DFT results

RbThTi2O6 [Pm-3m] / r²SCAN / formation energy -3.27 eV atom⁻¹
Al₄GeSiTe₂ [I4̄2m] / HSE06+D3 / formation energy -0.16 eV atom⁻¹
GaSi₃C₃N [C222₁] / r²SCAN / magnetic moment per atom 0.00 μ_B/atom
W7Mo [Im-3m], (110) surface / r²SCAN (remark: on the W3Mo side of (110), O next to Mo and W, H to W) / final-state energy for H₂O dissociation onto adjacent sites (r2SCAN) -2.00 eV
Sc-Ru-Pd compound Sc₆RuPd₂ [P6̄2m] / r²SCAN / crystal density 5.31 g/cm^3 / crystal binding energy relative to isolated atoms 4.85 eV atom⁻¹ / electronic density of states at the Fermi level N(EF) 1.547 per eV per atom
Li₃Ca₉Nd₃Mg₃₄Zn₉ [R3m] / r²SCAN (remark: 4f moments left out) / magnetic moment per atom 0.00 μ_B/atom
Pt-In compound Pt₄In [P4/mmm] / r²SCAN / crystal density 18.59 g/cm^3 / ΔE vs. competing phases 6 meV/atom / crystal binding energy relative to isolated atoms 5.37 eV atom⁻¹ / electronic density of states at the Fermi level N(EF) 0.84 per eV per atom
KGaTe2 [I4/mcm] / HSE06 / calculated Eg^dir 1.73 eV / calculated band-gap energy (incl. SOC) 1.29 eV / crystal density 4.60 g/cm^3 / ΔE vs. competing phases 9 meV/atom
TaFeRu2 [Fm-3m], (211) surface / r²SCAN / E_surf 3.04 J/m^2
titanium cobalt germanide Ti₄Co₇Ge [P3̄m1] / r²SCAN / bulk modulus K 175 GPa
lanthanum boride LaB₉ [P3̄m1] / r²SCAN+rVV10 / bulk modulus K 163 GPa
Hf16Nb17Ge15 [Cm] / r²SCAN / volume per atom 18.3 Å3/atom
BaAuSi [P63/mmc] / r²SCAN / volume per atom 27.2 Å3/atom
kesterite copper cadmium germanium sulfide / HSE06 / calculated energy band gap 1.67 eV [measured: Cu2CdGeS4 (orthorhombic, Pmn21): band gap 2.05 eV]
sodium vanadium oxide NaV₂O₄ [Pmmn] / r²SCAN+U / bulk modulus K 86 GPa
CsTaW₈Se₆S₁₂ [P6₃/mmc] / r²SCAN+rVV10 / volume per atom 25.8 Å3/atom
thorium aluminum carbide ThAl₄C₄ [P3̄m1], (0001) slab / r²SCAN / E_surf 1.28 J/m^2
HoCu4Ag [F-43m], (111) surface / RPBE / RPBE-calculated hydrogen adsorption energy ΔE_H* -0.38 eV
zincblende lithium bromide(110) slab / r²SCAN+rVV10 / E_surf 0.29 J/m^2
chromium tin fluoride CrSnF₇ [C222₁] / r²SCAN / magnetic moment per atom 0.00 μ_B/atom
Cr4AlB5 [Cmcm] / r²SCAN (remark: the magnetic order is undecided) / highest magnetic moment on any atom 1.60 μB / μ0M 0.00 T / magnitude of the spin polarisation of the Fermi-level density of states 0.00 % / energy advantage of parallel spin alignment over the best alternative arrangement -4 meV per magnetic atom
Nd₈PoO₃(AsO₄)₇F [P1] / HSE06 (remark: 4f levels left out) / calculated energy band gap 5.29 eV
BaH₂ (barium hydride) [Fm3̄m] / HSE06 / valence-band Nv*K* at the HSE06 level 0.9 / smallest principal hole effective mass (HSE06) 0.45 m_e / maximum effective mass of holes over all directions with the HSE06 hybrid functional 0.45 m_e / assured p-type complexity factor at the HSE06 level 0.9 / assured valence-band density of states effective mass at the HSE06 level 0.43 m_e
Mg-In-Bi compound Mg₃₂InBi₂₆ [P3̄1m] / r²SCAN+rVV10 / volume per atom 28.6 Å3/atom